Calculated properties

Calculations on ScInN₂ [No. 166] with PET-OMat-S (machine-learned potential) yield an energy of formation of -0.84 eV/atom.
Calculations on Ba4S3O [Pm-3m] with DFT-PBE (remark: doubtful: it includes the strain energy of another functional's geometry) yield an energy of formation of -2.06 eV/atom.
Calculations on AuCuIn2 [P-3m1] with DFT (LDA) yield an energy of formation of -0.08 eV/atom.
Calculations on zinc-blende BP [F-43m] with PET-OMat-S (machine-learned potential) yield an energy of formation of -0.42 eV/atom. In the lab, it shows a formation enthalpy of -115.5 kJ/mol (cubic, 298 K).
With DFT-PBEsol, we obtain for ScYGaN₃ [No. 156] an energy of formation of -1.30 eV/atom.
With DFT (LDA), we obtain for YNi₂P₂ [No. 139] (remark: doubtful: it includes the strain energy of another functional's geometry) an energy of formation of -1.13 eV/atom.
Calculations on TaVN [No. 129] with RPBE yield an energy of formation of -0.88 eV/atom.
With DFT-PBE, we obtain for half-Heusler HfPtGe [F-43m] (remark: doubtful: it includes the strain energy of another functional's geometry) an energy of formation of -0.98 eV/atom.